{"formula": "Ga5Zn3Ca2", "sg": "#115", "xc": "r2SCAN meta-GGA", "width of hyperbolic range [eV]": 0.00, "mean interband ε2 from 800 to 2500 nm": 24}
{"formula": "InZnBa", "sg": "#194", "xc": "r2SCAN meta-GGA", "width of hyperbolic range [eV]": 0.00, "mean interband ε2 from 800 to 2500 nm": 39}
{"formula": "InZn2Y", "sg": "#51", "xc": "r2SCAN meta-GGA", "width of hyperbolic range [eV]": 0.00, "mean interband ε2 from 800 to 2500 nm": 41}
{"formula": "Ga3Au4CuBa2", "sg": "#115", "xc": "r2SCAN meta-GGA", "width of hyperbolic range [eV]": 0.00, "mean interband ε2 from 800 to 2500 nm": 32}
{"formula": "InZnRh2", "sg": "#123", "xc": "r2SCAN meta-GGA", "width of hyperbolic range [eV]": 0.00, "mean interband ε2 from 800 to 2500 nm": 19}
{"formula": "ZnRh3Y2Si4", "sg": "#115", "xc": "r2SCAN meta-GGA", "width of hyperbolic range [eV]": 0.00, "mean interband ε2 from 800 to 2500 nm": 37}
{"formula": "PtMg4Sr", "sg": "#51", "xc": "r2SCAN meta-GGA", "width of hyperbolic range [eV]": 0.00, "mean interband ε2 from 800 to 2500 nm": 39}
{"formula": "SnPd2BaSb", "sg": "#129", "xc": "r2SCAN meta-GGA", "width of hyperbolic range [eV]": 0.00, "mean interband ε2 from 800 to 2500 nm": 29}
{"formula": "Ta8Ir", "sg": "I4/mmm", "xc": "r2SCAN meta-GGA", "width of hyperbolic range [eV]": 0.00, "mean interband ε2 from 800 to 2500 nm": 46}
{"formula": "Ga2Ag4Y", "sg": "#65", "xc": "r2SCAN meta-GGA", "width of hyperbolic range [eV]": 0.00, "mean interband ε2 from 800 to 2500 nm": 32}
{"formula": "Y3NiSn5", "sg": "P-62m", "xc": "r2SCAN meta-GGA", "width of hyperbolic range [eV]": 0.00, "mean interband ε2 from 800 to 2500 nm": 36}
{"formula": "Pd3Gd7", "sg": "#186", "xc": "r2SCAN meta-GGA", "width of hyperbolic range [eV]": 0.00, "mean interband ε2 from 800 to 2500 nm": 37}
{"formula": "In8IrSc2", "sg": "#123", "xc": "r2SCAN meta-GGA", "width of hyperbolic range [eV]": 0.00, "mean interband ε2 from 800 to 2500 nm": 38}
{"formula": "Sn2Au4Ca3", "sg": "#12", "xc": "r2SCAN meta-GGA", "width of hyperbolic range [eV]": 0.00, "mean interband ε2 from 800 to 2500 nm": 28}
{"formula": "Ga5In", "sg": "#65", "xc": "r2SCAN meta-GGA", "width of hyperbolic range [eV]": 0.00, "mean interband ε2 from 800 to 2500 nm": 60}
{"formula": "YAg6Al4", "sg": "P-6m2", "xc": "r2SCAN meta-GGA", "width of hyperbolic range [eV]": 0.00, "mean interband ε2 from 800 to 2500 nm": 40}
{"formula": "Zn3PtZr4", "sg": "#25", "xc": "r2SCAN meta-GGA", "width of hyperbolic range [eV]": 0.00, "mean interband ε2 from 800 to 2500 nm": 42}
{"formula": "Ni2Sc2Y", "sg": "#127", "xc": "r2SCAN meta-GGA", "width of hyperbolic range [eV]": 0.00, "mean interband ε2 from 800 to 2500 nm": 40}
{"formula": "WMoNiRu", "sg": "Pmmm", "xc": "r2SCAN meta-GGA", "width of hyperbolic range [eV]": 0.00, "mean interband ε2 from 800 to 2500 nm": 57}
{"formula": "SnAg", "sg": "#194", "xc": "r2SCAN meta-GGA", "width of hyperbolic range [eV]": 0.00, "mean interband ε2 from 800 to 2500 nm": 49}
{"formula": "Ba2RhGa7", "sg": "P-4m2", "xc": "r2SCAN meta-GGA", "width of hyperbolic range [eV]": 0.00, "mean interband ε2 from 800 to 2500 nm": 35}
{"formula": "LaNi3Ir2", "sg": "Cmmm", "xc": "r2SCAN meta-GGA", "width of hyperbolic range [eV]": 0.00, "mean interband ε2 from 800 to 2500 nm": 58}
{"formula": "Ca3Pd2Ag4", "sg": "C2/m", "xc": "r2SCAN meta-GGA", "width of hyperbolic range [eV]": 0.00, "mean interband ε2 from 800 to 2500 nm": 35}
{"formula": "Al3Au2Ca", "sg": "#12", "xc": "r2SCAN meta-GGA", "width of hyperbolic range [eV]": 0.00, "mean interband ε2 from 800 to 2500 nm": 35}
{"formula": "AgRh2Gd3", "sg": "#123", "xc": "r2SCAN meta-GGA", "width of hyperbolic range [eV]": 0.00, "mean interband ε2 from 800 to 2500 nm": 30}
{"formula": "Au6YCa5", "sg": "#71", "xc": "r2SCAN meta-GGA", "width of hyperbolic range [eV]": 0.00, "mean interband ε2 from 800 to 2500 nm": 12}
{"formula": "InZn2AuLa", "sg": "#119", "xc": "r2SCAN meta-GGA", "width of hyperbolic range [eV]": 0.00, "mean interband ε2 from 800 to 2500 nm": 34}
{"formula": "ZnPtLa", "sg": "#62", "xc": "r2SCAN meta-GGA", "width of hyperbolic range [eV]": 0.00, "mean interband ε2 from 800 to 2500 nm": 40}
{"formula": "PtIn6Bi2", "sg": "P-62m", "xc": "r²SCAN+rVV10", "width of hyperbolic range [eV]": 0.00, "mean interband ε2 from 800 to 2500 nm": 68}
{"formula": "Al4Au3NiY2", "sg": "#115", "xc": "r2SCAN meta-GGA", "width of hyperbolic range [eV]": 0.00, "mean interband ε2 from 800 to 2500 nm": 30}
{"formula": "Y8BTe3Se3", "sg": "#166", "xc": "r²SCAN+rVV10", "width of hyperbolic range [eV]": 0.00, "mean interband ε2 from 800 to 2500 nm": 15}
{"formula": "Zn3RhMg4", "sg": "#123", "xc": "r2SCAN meta-GGA", "width of hyperbolic range [eV]": 0.00, "mean interband ε2 from 800 to 2500 nm": 55}